Calculated properties

Q: What does r2SCAN give for a C dangling bond (backed by three Si) near the interface of nitrided SiO2 on 4H-SiC(11-20) (site 0.8 Å into 4H-SiC from slab interface 2) (remark: one site in one model; the same calculation in HSE06 failed its lab check)?
A: The trap energy ET − EV for the 0/-1 transition, with EV of 4H-SiC is 1.34 eV.